Simulation summary

Within r2SCAN+rVV10, orthorhombic MgB7(011) deposited on tetragonal YPO4(100) is found to have an ideal work of separation of 1.20 J m⁻², a minimum distance across the interface d_min of 1.56 angstrom and an interface dipole of 0.88 eV. tetragonal MgSiAs2(101) deposited on tetragonal AgInS2(101), coincidence cell 2 was studied in r2SCAN+rVV10, where its work of separation W_sep equals 1.23 J m⁻², its closest atomic contact across the interface equals 2.12 angstrom and its interface dipole equals -1.40 eV. Within r2SCAN+rVV10, cubic LaS(100) deposited on orthorhombic BaTiO3(100) (remark: this method failed a lab check: work of separation) is found to have an ideal work of separation of 3.01 J m⁻². Within r2SCAN+rVV10, I-42m Cu2ZnGeS4(110) on C2/m As2Te3(001) is found to have an ideal work of separation of 0.35 J m⁻², a minimum distance across the interface d_min of 2.33 angstrom and an interface dipole of 0.52 eV. Within r2SCAN+rVV10, P21/c MoO2(10-1) on Cmce BaSiN2(010) (remark: this method failed a lab check: work of separation) is found to have an ideal work of separation of 0.91 J m⁻². c-BN(110) deposited on orthorhombic MgSiN2(010) was studied in r2SCAN+rVV10, where its ideal work of separation equals 0.93 J m⁻², its minimum distance across the interface d_min equals 1.46 angstrom and its interface dipole equals 1.35 eV. hexagonal Ta2GaC(0001) deposited on orthorhombic CsS(011) was studied in r2SCAN+rVV10 (remark: this method failed a lab check: work of separation), where its ideal work of separation equals 1.92 J m⁻². Measurements on Cu on ZrO2 find a work of adhesion of 0.65 J/m² (liquid metal). the ZrO2(110) (polar orthorhombic hafnia structure)–Cu(111) interface was studied in r2SCAN+rVV10 (remark: this method failed a lab check: a work of adhesion's change between two substrates), where its ideal work of separation equals 1.31 J m⁻², its work of adhesion (limited to the metal's work of cohesion) equals 1.31 J m⁻² and its Young's contact angle equals 107 °. L12 CuAu3(111) deposited on hexagonal La(0001) was studied in r2SCAN+rVV10, where its ideal work of separation equals 2.81 J m⁻², its minimum distance across the interface d_min equals 2.78 angstrom and its CPD equals 1.78 eV. Within r2SCAN+rVV10, rutile RuO2(100) deposited on bcc W(110) is found to have an ideal work of separation of 4.94 J m⁻², a minimum distance across the interface d_min of 2.04 angstrom and a CPD of 0.79 eV. Cr(110) on N-ended TaN(11−21) (ε-TaN structure) was studied in r2SCAN+rVV10, where its ideal work of separation equals 3.66 J m⁻², its work of adhesion (limited to the metal's work of cohesion) equals 3.66 J m⁻², its Young's contact angle equals 80 ° and its interfacial separation equals 0.92 angstrom. Within r2SCAN+rVV10, cubic PtSn2(111) deposited on cubic K2SnCl6(111) (remark: this method failed a lab check: work of separation) is found to have an ideal work of separation of 0.23 J m⁻².